Computed values

Crystal  Symmetry  Method  Result
Mn2Fe3Al3  Immm  DFT-r2SCAN  rms displacement at 298 K (Mn, a) 0.072 Å; rms displacement at 298 K (Mn, b) 0.075 Å; rms displacement at 298 K (Mn, c) 0.074 Å; rms displacement at 298 K (Fe, a) 0.069 Å; rms displacement at 298 K (Fe, b) 0.074 Å; rms displacement at 298 K (Fe, c) 0.075 Å
Ge1 K1 S4 Y1  No. 4  r²SCAN+rVV10  rms displacement at 298 K (K, a) 0.175 Å; rms displacement at 298 K (K, b) 0.182 Å; rms displacement at 298 K (K, c) 0.126 Å; rms displacement at 298 K (Y, a) 0.093 Å; rms displacement at 298 K (Y, b) 0.104 Å; rms displacement at 298 K (Y, c) 0.109 Å
β-HfNBr  -  r²SCAN+rVV10  rms displacement at 298 K (Hf, c) 0.072 Å; rms displacement at 298 K (Hf, perpendicular to c) 0.061 Å; rms displacement at 298 K (N, c) 0.077 Å; rms displacement at 298 K (N, perpendicular to c) 0.070 Å; rms displacement at 298 K (Br, c) 0.084 Å; rms displacement at 298 K (Br, perpendicular to c) 0.089 Å
monoclinic BaCuMgF$_7$  #14  DFT-r2SCAN  rms displacement at 298 K (Mg, a) 0.088 Å; rms displacement at 298 K (Mg, b) 0.085 Å; rms displacement at 298 K (Mg, c) 0.083 Å; rms displacement at 298 K (F, a) 0.106 Å; rms displacement at 298 K (F, b) 0.102 Å; rms displacement at 298 K (F, c) 0.103 Å
orthorhombic Pb$_2$Cu$_3$O$_2$(NO$_3$)$_2$(SeO$_3$)$_2$  #36  r²SCAN+rVV10  rms displacement at 298 K (N, a) 0.143 Å; rms displacement at 298 K (N, b) 0.128 Å; rms displacement at 298 K (N, c) 0.130 Å; rms displacement at 298 K (Se, a) 0.110 Å; rms displacement at 298 K (Se, b) 0.095 Å; rms displacement at 298 K (Se, c) 0.090 Å
EuOF  R-3m  DFT-r2SCAN  rms displacement at 298 K (Eu, c) 0.063 Å; rms displacement at 298 K (Eu, perpendicular to c) 0.062 Å; rms displacement at 298 K (O, c) 0.077 Å; rms displacement at 298 K (O, perpendicular to c) 0.076 Å; rms displacement at 298 K (F, c) 0.087 Å; rms displacement at 298 K (F, perpendicular to c) 0.089 Å
monoclinic In(TeO$_3$)Cl  #14  r²SCAN+rVV10  rms displacement at 298 K (Cl, a) 0.101 Å; rms displacement at 298 K (Cl, b) 0.146 Å; rms displacement at 298 K (Cl, c) 0.100 Å; rms displacement at 298 K (O, a) 0.121 Å; rms displacement at 298 K (O, b) 0.091 Å; rms displacement at 298 K (O, c) 0.087 Å
Ba4Ta2WO12  R3m  DFT-r2SCAN  rms displacement at 298 K (O, c) 0.087 Å; rms displacement at 298 K (O, perpendicular to c) 0.090 Å
hexagonal Lu$_3$(SeO$_3$)$_4$F  #173  DFT-r2SCAN  rms displacement at 298 K (Lu, c) 0.074 Å; rms displacement at 298 K (Lu, perpendicular to c) 0.092 Å; rms displacement at 298 K (Se, c) 0.089 Å; rms displacement at 298 K (Se, perpendicular to c) 0.089 Å; rms displacement at 298 K (O, c) 0.104 Å; rms displacement at 298 K (O, perpendicular to c) 0.118 Å
Zr3Cu4Si2  P-62m  DFT-r2SCAN  rms displacement at 298 K (Zr, c) 0.066 Å; rms displacement at 298 K (Zr, perpendicular to c) 0.065 Å; rms displacement at 298 K (Cu, c) 0.078 Å; rms displacement at 298 K (Cu, perpendicular to c) 0.076 Å; rms displacement at 298 K (Si, c) 0.062 Å; rms displacement at 298 K (Si, perpendicular to c) 0.070 Å
trigonal BaPt(AsO$_4$)$_2$  #147  DFT-r2SCAN  rms displacement at 298 K (Ba, c) 0.106 Å; rms displacement at 298 K (Ba, perpendicular to c) 0.104 Å; rms displacement at 298 K (Pt, c) 0.076 Å; rms displacement at 298 K (Pt, perpendicular to c) 0.059 Å; rms displacement at 298 K (As, c) 0.083 Å; rms displacement at 298 K (As, perpendicular to c) 0.069 Å
trigonal Na$_3$ScBr$_6$  #163  r²SCAN+rVV10  rms displacement at 298 K (Na, c) 0.183 Å; rms displacement at 298 K (Na, perpendicular to c) 0.177 Å; rms displacement at 298 K (Sc, c) 0.145 Å; rms displacement at 298 K (Sc, perpendicular to c) 0.147 Å; rms displacement at 298 K (Br, c) 0.172 Å; rms displacement at 298 K (Br, perpendicular to c) 0.173 Å
orthorhombic CaMnOSe  #36  DFT-r2SCAN  rms displacement at 298 K (O, a) 0.100 Å; rms displacement at 298 K (O, b) 0.097 Å; rms displacement at 298 K (O, c) 0.097 Å; rms displacement at 298 K (Se, a) 0.095 Å; rms displacement at 298 K (Se, b) 0.110 Å; rms displacement at 298 K (Se, c) 0.093 Å
orthorhombic La$_3$GaO$_6$  #36  DFT-r2SCAN  rms displacement at 298 K (La, a) 0.074 Å; rms displacement at 298 K (La, b) 0.074 Å; rms displacement at 298 K (La, c) 0.072 Å; rms displacement at 298 K (Ga, a) 0.080 Å; rms displacement at 298 K (Ga, b) 0.073 Å; rms displacement at 298 K (Ga, c) 0.064 Å
trigonal NiGeSbO$_6$  #163  r²SCAN+U  rms displacement at 298 K (O, c) 0.081 Å; rms displacement at 298 K (O, perpendicular to c) 0.073 Å
tetragonal NiScON  #123  DFT-r2SCAN  rms displacement at 298 K (Ni, c) 0.059 Å; rms displacement at 298 K (Ni, perpendicular to c) 0.074 Å; rms displacement at 298 K (Sc, c) 0.060 Å; rms displacement at 298 K (Sc, perpendicular to c) 0.057 Å; rms displacement at 298 K (O, c) 0.057 Å; rms displacement at 298 K (O, perpendicular to c) 0.082 Å
orthorhombic SiSeS  #65  r²SCAN+rVV10  rms displacement at 298 K (Si, a) 0.127 Å; rms displacement at 298 K (Si, b) 0.155 Å; rms displacement at 298 K (Si, c) 0.100 Å; rms displacement at 298 K (Se, a) 0.123 Å; rms displacement at 298 K (Se, b) 0.187 Å; rms displacement at 298 K (Se, c) 0.105 Å
tetragonal Ba$_4$Ga$_2$Te$_2$S$_5$  #127  r²SCAN+rVV10  rms displacement at 298 K (Ba, c) 0.101 Å; rms displacement at 298 K (Ba, perpendicular to c) 0.103 Å; rms displacement at 298 K (Ga, c) 0.087 Å; rms displacement at 298 K (Ga, perpendicular to c) 0.103 Å; rms displacement at 298 K (Te, c) 0.097 Å; rms displacement at 298 K (Te, perpendicular to c) 0.102 Å
Bi2MgF12  P-1  r²SCAN+rVV10  rms displacement at 298 K (Bi, a) 0.099 Å; rms displacement at 298 K (Bi, b) 0.095 Å; rms displacement at 298 K (Bi, c) 0.103 Å; rms displacement at 298 K (Mg, a) 0.105 Å; rms displacement at 298 K (Mg, b) 0.099 Å; rms displacement at 298 K (Mg, c) 0.112 Å
monoclinic Cu$_2$O(SeO$_3$)  -  DFT-r2SCAN  rms displacement at 298 K (O, a) 0.102 Å; rms displacement at 298 K (O, b) 0.096 Å; rms displacement at 298 K (O, c) 0.109 Å
tetragonal CoFeAlO$_4$  #91  r²SCAN+U  rms displacement at 298 K (Co, c) 0.067 Å; rms displacement at 298 K (Co, perpendicular to c) 0.066 Å; rms displacement at 298 K (Fe, c) 0.065 Å; rms displacement at 298 K (Fe, perpendicular to c) 0.064 Å; rms displacement at 298 K (Al, c) 0.061 Å; rms displacement at 298 K (Al, perpendicular to c) 0.061 Å
hexagonal La$_3$CrWO$_6$S$_3$  #176  DFT-r2SCAN  rms displacement at 298 K (La, c) 0.076 Å; rms displacement at 298 K (La, perpendicular to c) 0.074 Å; rms displacement at 298 K (Cr, c) 0.067 Å; rms displacement at 298 K (Cr, perpendicular to c) 0.071 Å; rms displacement at 298 K (W, c) 0.060 Å; rms displacement at 298 K (W, perpendicular to c) 0.058 Å
orthorhombic SrCaMgSbAs  #36  r²SCAN+rVV10  rms displacement at 298 K (Sr, a) 0.101 Å; rms displacement at 298 K (Sr, b) 0.105 Å; rms displacement at 298 K (Sr, c) 0.136 Å; rms displacement at 298 K (Ca, a) 0.099 Å; rms displacement at 298 K (Ca, b) 0.122 Å; rms displacement at 298 K (Ca, c) 0.098 Å
orthorhombic CoMnO$_4$  #26  r²SCAN+U+rVV10  rms displacement at 298 K (O, a) 0.070 Å; rms displacement at 298 K (O, b) 0.070 Å; rms displacement at 298 K (O, c) 0.092 Å
mikasaite (Fe$_2$(SO$_4$)$_3$)  -  r²SCAN+U  rms displacement at 298 K (Fe, c) 0.079 Å; rms displacement at 298 K (Fe, perpendicular to c) 0.078 Å; rms displacement at 298 K (S, c) 0.081 Å; rms displacement at 298 K (S, perpendicular to c) 0.076 Å; rms displacement at 298 K (O, c) 0.120 Å; rms displacement at 298 K (O, perpendicular to c) 0.111 Å
orthorhombic ScNiSn  #62  DFT-r2SCAN  rms displacement at 298 K (Sc, a) 0.084 Å; rms displacement at 298 K (Sc, b) 0.098 Å; rms displacement at 298 K (Sc, c) 0.096 Å; rms displacement at 298 K (Ni, a) 0.114 Å; rms displacement at 298 K (Ni, b) 0.087 Å; rms displacement at 298 K (Ni, c) 0.087 Å
rhombohedral Mo$_3$S$_4$  #148  DFT-r2SCAN  rms displacement at 298 K (Mo, c) 0.075 Å; rms displacement at 298 K (Mo, perpendicular to c) 0.075 Å; rms displacement at 298 K (S, c) 0.084 Å; rms displacement at 298 K (S, perpendicular to c) 0.087 Å
MnV2Se2S2  C2/m  DFT-r2SCAN  rms displacement at 298 K (Mn, a) 0.104 Å; rms displacement at 298 K (Mn, b) 0.114 Å; rms displacement at 298 K (Mn, c) 0.107 Å; rms displacement at 298 K (V, a) 0.080 Å; rms displacement at 298 K (V, b) 0.076 Å; rms displacement at 298 K (V, c) 0.076 Å
triclinic Tl$_2$Mn(H$_2$P$_2$O$_7$)$_2$·2H$_2$O  #2  r²SCAN+U  rms displacement at 298 K (Tl, a) 0.187 Å; rms displacement at 298 K (Tl, b) 0.190 Å; rms displacement at 298 K (Tl, c) 0.175 Å; rms displacement at 298 K (Mn, a) 0.124 Å; rms displacement at 298 K (Mn, b) 0.129 Å; rms displacement at 298 K (Mn, c) 0.122 Å
M'-LuTaO$_4$  -  DFT-r2SCAN  rms displacement at 298 K (O, a) 0.075 Å; rms displacement at 298 K (O, b) 0.079 Å; rms displacement at 298 K (O, c) 0.079 Å
hexagonal VSe  #194  DFT-r2SCAN  rms displacement at 298 K (V, c) 0.082 Å; rms displacement at 298 K (V, perpendicular to c) 0.082 Å; rms displacement at 298 K (Se, c) 0.079 Å; rms displacement at 298 K (Se, perpendicular to c) 0.074 Å
monoclinic wolframite-type CuWO$_4$  -  DFT-r2SCAN  rms displacement at 298 K (Cu, a) 0.077 Å; rms displacement at 298 K (Cu, b) 0.066 Å; rms displacement at 298 K (Cu, c) 0.088 Å; rms displacement at 298 K (W, a) 0.067 Å; rms displacement at 298 K (W, b) 0.057 Å; rms displacement at 298 K (W, c) 0.059 Å